| crystal | symmetry | system | functional | remark | result |
|---|---|---|---|---|---|
| InSe3 | P1 | - | r2SCAN and r2SCAN+rVV10 | - | largest component of the Pockels tensor 14.3 pm/V; (n³r)_max 342 pm/V; maximum electro-optic figure of merit n³r/ε (ε along the field) 25.8 pm/V |
| monoclinic Ba₃In₂(PO₄)₄ | P2₁/c | at T = 300 K | r²SCAN | - | κ_L along a 1.2 W/m-K; lattice thermal conductivity κ_l in the b direction 1.4 W/m-K; c-axis lattice thermal conductivity 1.6 W/m-K |
| rhombohedral ZrS₂ | R3̄m | - | r2SCAN with spin–orbit coupling | The undoped crystal's own electrons and holes change the coefficient by 10 μV/K or more up to 10¹⁸ per cm³ at 900 K, and the second set's often at heavier doping and lower temperature too. Those values hang on the gap, and on giving electrons and holes the same relaxation time. r2SCAN usually makes a gap too narrow. HSE06 gives these bands a gap of 1.62 eV | intrinsic S at 600 K -156 μV K⁻¹; intrinsic S at 900 K -105 μV K⁻¹ |
| tetragonal Zr₃Pd₄Sb₄ | I4̄2m | - | r²SCAN | signs depend on the cell's orientation | piezoelectric coefficient e14 0.07 C/m²; piezoelectric coefficient e36 0.09 C/m² |